PBEsol predicts that Ir3 Rh1 Sr2 [R-3m] has a product of resistivity and electron mean free path in the ab plane of 12.24 10⁻¹⁶ Ω m², a ρλ product along [001] of 16.55 10⁻¹⁶ Ω m², a Poisson's ratio νH in the Hill approximation of 0.338, a vL (polycrystal) of 4.265 km s⁻¹, an aggregate shear-wave velocity VS of 2.109 km s⁻¹ and a Debye temperature (elastic) of 266.3 K.
r2SCAN gives Al1 Au1 Hf1 [P-6m2] a product of resistivity and electron mean free path in the ab plane of 16.22 10⁻¹⁶ Ω m² and a ρλ product along [001] of 10.56 10⁻¹⁶ Ω m².
r2SCAN predicts that molybdenum monoarsenide [P-6m2] (uniaxially strained by -3% along [0001]) has a product of resistivity and electron mean free path in the ab plane of 13.74 10⁻¹⁶ Ω m², a ρλ product along [001] of 9.962 10⁻¹⁶ Ω m², an energy difference ΔE with respect to the unstrained lattice of 15.14 meV per atom and a uniaxial tensile stress (negative in compression) of -9.979 GPa.
r2SCAN gives Sc2 Sn1 Te1 [R3m] a product of resistivity and electron mean free path in the ab plane of 57.37 10⁻¹⁶ Ω m² and a ρλ product along [001] of 51.68 10⁻¹⁶ Ω m².
PBEsol gives Ir2 Pt1 [P-3m1] a product of resistivity and electron mean free path in the ab plane of 4.254 10⁻¹⁶ Ω m² and a ρλ product along [001] of 5.004 10⁻¹⁶ Ω m².
r2SCAN predicts that In1 Ni1 [P6/mmm] (lattice parameters set to CuIn values) has a product of resistivity and electron mean free path in the ab plane of 39.02 10⁻¹⁶ Ω m² and a ρλ product along [001] of 6.327 10⁻¹⁶ Ω m².
r2SCAN gives α-Ti [P63/mmc] a product of resistivity and electron mean free path in the ab plane of 13.04 10⁻¹⁶ Ω m² and a ρλ product along [001] of 10.59 10⁻¹⁶ Ω m².
vdW-DF2 predicts that Ni1 Ru1 Si2 [P4mm] has a product of resistivity and electron mean free path in the ab plane of 21.13 10⁻¹⁶ Ω m² and a ρλ product along [001] of 12.87 10⁻¹⁶ Ω m².
r2SCAN gives trigonal barium disilicide [P-3m1] (-0.75% isotropic strain within the (0001) plane) a product of resistivity and electron mean free path in the ab plane of 26.87 10⁻¹⁶ Ω m², a ρλ product along [001] of 34.00 10⁻¹⁶ Ω m², an energy difference ΔE with respect to the unstrained lattice of 1.276 meV per atom and a mean in-plane normal stress in the tension-positive convention of -1.079 GPa.
PBEsol gives Ta3 V1 [P4/mmm] a product of resistivity and electron mean free path in the ab plane of 4.107 10⁻¹⁶ Ω m² and a ρλ product along [001] of 4.021 10⁻¹⁶ Ω m².
PBEsol predicts that In3 Ni2 Sr1 [P6/mmm] has a product of resistivity and electron mean free path in the ab plane of 12.14 10⁻¹⁶ Ω m², a ρλ product along [001] of 9.339 10⁻¹⁶ Ω m², a Poisson's ratio νH in the Hill approximation of 0.305, a vL (polycrystal) of 4.089 km s⁻¹, an aggregate shear-wave velocity VS of 2.167 km s⁻¹ and a Debye temperature (elastic) of 263.1 K.
r2SCAN gives Cu1 Ir1 La1 [P-6m2] a product of resistivity and electron mean free path in the ab plane of 13.49 10⁻¹⁶ Ω m² and a ρλ product along [001] of 28.95 10⁻¹⁶ Ω m².